formula; case; functional; remark; lg(r_net / s⁻¹) per site, competing pathways excluded, T = 150 °C; lg(r_net / s⁻¹) per site, competing pathways excluded, T = 250 °C; lg(r_net / s⁻¹) per site, competing pathways excluded, T = 350 °C
bare TiN(100); "reaction [C4H7O2]* + Ru(tmm)(CO)3 → [C4H7O2]Ru(tmm)(CO)2* + CO (Ru(tmm)(CO)3 = tricarbonyl(trimethylenemethane)ruthenium) at a full inhibitor layer of butanoic acid (bound by nPrCOOH → C4H7O2* + ½ H2; 5.6 per nm²), less one molecule per cell,, 1.78 nm² cell, gas at 10 Pa"; transition-state theory on rev-vdW-DF2//r²SCAN+rVV10; "not checked against measurements; from a constrained structure, not a true saddle; its electronic state is in doubt; the final products' energy is unknown; with estimated vibrations"; -55.5; -45.3; -38.4
amorphous HfO2 with 6.7 OH per nm²; "reaction O-H* + LaCp3 → O-La(C5H5)2* + CpH (LaCp3 = tris(cyclopentadienyl)lanthanum) at a full inhibitor layer of butanethiol (bound by BuSH + OH* → C4H9S* + H2O; 3.3 per nm²), less one molecule per cell,, 1.19 nm² cell, gas at 10 Pa"; transition-state theory on HSE06-D3(BJ)//r²SCAN+rVV10; "not checked against measurements; one patch of a glass that a learned potential made; with estimated vibrations"; 2.5; 3.8; 3.3
bare W(110) surface; "reaction [C5H7O2]* + Ru(tmm)(CO)3 → [C5H7O2]Ru(tmm)(CO)2* + CO (Ru(tmm)(CO)3 = tricarbonyl(trimethylenemethane)ruthenium) at a full inhibitor layer of acetylacetone (enol) (bound by Hacac → C5H7O2* + ½ H2; 2.7 per nm²), 1.48 nm² cell, gas at 10 Pa"; transition-state theory on rev-vdW-DF2//r²SCAN+rVV10; "not checked against measurements; a higher saddle may lie on the way; from a constrained structure, not a true saddle; the product can fall back, so it assumes a further step that takes 1 s; the top may be a constrained point on the way into the layer; with estimated vibrations"; -29.7; -24.7; -21.2
dried amorphous SiO2 surface exposing strained Si sites (free OH density 1.4 nm⁻²); "reaction Ru(EtCp)2 → RuC14H17* + H* (Ru(EtCp)2 = bis(ethylcyclopentadienyl)ruthenium) at a full inhibitor layer of butanethiol (bound by BuSH → C4H9S* + H*; 0.7 per nm²), 1.45 nm² cell, gas at 10 Pa"; transition-state theory on HSE06-D3(BJ)//r²SCAN+rVV10; "not checked against measurements; from a constrained structure, not a true saddle; one patch of a glass that a learned potential made; the product can fall back, so it assumes a further step that takes 1 s; the slab has a lower form; with estimated vibrations"; -16.8; -16.2; -16.2
bare Cu(111) surface; "reaction HfCp(NMe2)3 → C11H22HfN3* + H* (by C-H scission; HfCp(NMe2)3 = (cyclopentadienyl)tris(dimethylamido)hafnium) at a full inhibitor layer of thiophene (bound by thiophene → C4H3S* + ½ H2; 4.7 per nm²), less one molecule per cell,, 1.48 nm² cell, gas at 10 Pa"; transition-state theory on optB88-vdW//r²SCAN+rVV10; "not checked against measurements; a product has no bond to the surface, and might desorb; assumes that the H is carried off; with estimated vibrations"; -1.9; -2.1; -2.1